Computed values

At the DFT-r2SCAN level, Sn6SiO8(1 0 0) surface (space group F-43m) (top layer 2 O, then 4 Sn, from the bulk band edges) shows a valence band maximum below the vacuum level of 5.94 eV.

According to DFT-r2SCAN, B20 RuGe(1 0 0) surface (space group P2_13) (top layer Ru, then Ge, from the bulk band edges) has a valence band maximum below the vacuum level of 4.66 eV.

At the DFT-r2SCAN level, ordered BeSe0.5S0.5(1 0 3) surface (space group I-42d) (top layer half a layer of Be, then Se, from the bulk band edges) shows a valence band maximum below the vacuum level of 6.49 eV.

At the DFT-r2SCAN level, the (10-11) surface of SrZnPdF6 (space group P312) (ending in F over F and Zn, from the bulk band edges) shows a valence band maximum below the vacuum level of 7.01 eV.

According to r2SCAN+U, the (001) surface of Cr(SO4)F (space group C2/c) (ending in half a plane of Cr over O, from the bulk band edges) has a valence band maximum below the vacuum level of 9.21 eV.

According to DFT-r2SCAN, ordered Ge0.75Si0.25(0 0 1) surface (space group P-4m2) (top layer Ge, then Ge and Si, from the bulk band edges) has a valence band maximum below the vacuum level of 4.67 eV.

At the DFT-HSE06 level, TlAgSe(0 0 1) surface (space group Pnma) (top layer Tl, then Se, from the bulk band edges) shows a valence band maximum below the vacuum level of 4.42 eV.

At the DFT-HSE06 level, SrFeP2O7(0 1 1) surface (space group P2_1/c) (top layer Sr, then half a layer of O, Fe and O, from the bulk band edges) shows a valence band maximum below the vacuum level of 4.64 eV.

At the DFT-HSE06 level, Cs3NpO2Cl4(1 0 0) surface (space group C2/c) (top layer half a layer of Cs, then Cl, from the bulk band edges) shows a valence band maximum below the vacuum level of 5.18 eV.

At the DFT-HSE06 level, Mg2(BO3)F(1 1 0) surface (space group Pnma) (top layer half a layer of O, then B, from the bulk band edges) shows a valence band maximum below the vacuum level of 7.29 eV.

According to DFT-HSE06, the (001) surface of Cu3Ga2(SeO3)6 (space group P21/c) (ending in O (out of SeO) over half a plane of O, Se (out of SeO) and 2 O, from the bulk band edges) has a valence band maximum below the vacuum level of 8.57 eV.

At the DFT-r2SCAN level, Li2ZrF6(10-10) surface (space group P-31m) (top layer LiF2, then ZrF2, from the bulk band edges) shows a valence band maximum below the vacuum level of 9.36 eV.

According to r2SCAN+rVV10, the (10-10) surface of DyAl3Cl12 (space group P3112) (ending in 2 Cl over 2 Al, 4 Cl, 2 Cl, Dy (out of DyCl2) and 4 Cl, from the bulk band edges) (remark: 4f levels left out) has a valence band maximum below the vacuum level of 8.88 eV.

According to DFT-r2SCAN, the (001) surface of SnSiO3 (space group P2/c) (ending in half a plane of O over O, O and Sn2O, from the bulk band edges) has a valence band maximum below the vacuum level of 5.84 eV.

At the DFT-r2SCAN level, Sr3Al2O6(0 0 1) surface (space group I4/mmm) (top layer O, then Sr, from the bulk band edges) shows a valence band maximum below the vacuum level of 3.65 eV.

At the DFT-r2SCAN level, spinel ZnIn2O4(1 0 0) surface (top layer half a layer of Zn, then In2O4, from the bulk band edges) shows a valence band maximum below the vacuum level of 6.27 eV.